Task: estimate the MACE-MPA-0 (machine-learned potential) result for HgZn3Se2Te2 (space group R3m).
Answer: bulk modulus 44 GPa

Task: estimate the DFT-PBEsol result for Ti2ZrTaW4Si4 (space group Amm2) (on the lattice of Hf2ZrTaW4Si4).
Answer: bulk modulus 186 GPa

Task: estimate the SevenNet-l3i5 (machine-learned potential) result for VNi₂Si₃ (space group No. 122).
Answer: bulk modulus 188 GPa

Q: What does PET-OMat-S (machine-learned potential) give for Ca₂PtZn₂ (space group No. 71)?
A: The bulk modulus is 54 GPa.

Q: What does DFT-r2SCAN give for LuCu₆S₈ (space group No. 225)?
A: The bulk modulus is 71 GPa.

Task: estimate the DFT-r2SCAN result for Mg₂CdHg₃O₆ (space group No. 12).
Answer: bulk modulus 101 GPa

Task: estimate the DFT-PBEsol result for Cu₆GaSb (space group No. 25).
Answer: bulk modulus 134 GPa

Task: estimate the DFT-PBEsol result for Mn₄P₂O₉ (space group No. 62).
Answer: bulk modulus 85 GPa

Task: estimate the PET-MAD-S 1.6 (machine-learned potential) result for La8Pd2Ag (space group C2/m).
Answer: bulk modulus 30 GPa

In the lab, InAs (6-coordinate, Fm-3m) shows a bulk modulus of 40.6 GPa (high-pressure phase).
Q: What does MACE-MPA-0 (machine-learned potential) give for B1 InAs (at 1 GPa)?
A: The bulk modulus is 71 GPa.

Q: What does MACE-MPA-0 (machine-learned potential) give for Zn₃PbTe₄ (space group No. 215) (on the lattice of Cd3PbTe4)?
A: The bulk modulus is 21 GPa.

Q: What does DFT-PBEsol give for NaCd₂AlTe₄ (space group No. 121)?
A: The bulk modulus is 34 GPa.

Task: estimate the rigid-ion Morse (force field) result for Sr₂ZnO₃ (space group No. 164) (on the lattice of Ca2ZnO3).
Answer: bulk modulus 196 GPa

Task: estimate the PET-OMat-S (machine-learned potential) result for Pu₂Pt₂Pb (space group No. 127).
Answer: bulk modulus 96 GPa

Task: estimate the DFT-PBEsol result for Y₃Ni₄As₄ (space group No. 71).
Answer: bulk modulus 126 GPa

Task: estimate the SevenNet-l3i5 (machine-learned potential) result for MoInOF₂ (space group No. 123).
Answer: bulk modulus 115 GPa

Q: What does DFT-r2SCAN give for K2GeF6 (space group Fm-3m)?
A: The bulk modulus is 26 GPa.

Task: estimate the PET-OMat-S (machine-learned potential) result for TaB₁₂ (space group No. 225).
Answer: bulk modulus 245 GPa

Task: estimate the DFT-PBEsol result for gamma-MoNi₃.
Answer: bulk modulus 260 GPa

Task: estimate the DFT-PBEsol result for KAlTe2 (space group P42/m).
Answer: bulk modulus 6 GPa

Task: estimate the EAM (force field) result for NiAg₂Cu₅ (space group No. 47) (remark: doubtful: it relaxed to a cell whose proportions differ from the given one's by over 8%).
Answer: bulk modulus 116 GPa

Task: estimate the DFT-PBEsol result for TaWCo9Cu (space group R3m).
Answer: bulk modulus 256 GPa

Q: What does DFT-PBEsol give for La2TiN2Se2 (space group I4/mmm)?
A: The bulk modulus is 106 GPa.

Task: estimate the MACE-MPA-0 (machine-learned potential) result for In₃SiCP₂N (space group No. 6).
Answer: bulk modulus 85 GPa

Q: What does DFT-HSE06 give for ordered Ga₀.₂Al₀.₈P (space group No. 119) (on the lattice of GaAl4As5) (remark: doubtful: the result may have an error that comes from the set-up or the analysis)?
A: The bulk modulus is 61 GPa.

Task: estimate the DFT-r2SCAN result for MnNi5Zn6 (space group Immm).
Answer: bulk modulus 153 GPa

Task: estimate the DFT-r2SCAN result for CaAuAg3 (space group I4mm).
Answer: bulk modulus 71 GPa

Task: estimate the HSE06+D3 result for He (space group Fm-3m) (at 4 GPa).
Answer: bulk modulus 20 GPa

Q: What does MACE-MPA-0 (machine-learned potential) give for In₆NPAs₄ (space group No. 6)?
A: The bulk modulus is 61 GPa.

Task: estimate the HISS+SOC result for SrTaNO₂ (space group No. 99).
Answer: bulk modulus 153 GPa

Q: What does MACE-MPA-0 (machine-learned potential) give for TaCuAgAl (space group No. 216)?
A: The bulk modulus is 152 GPa.

Task: estimate the MACE-MPA-0 (machine-learned potential) result for CaCoIn (space group No. 62) (on the lattice of CaRhIn).
Answer: bulk modulus 40 GPa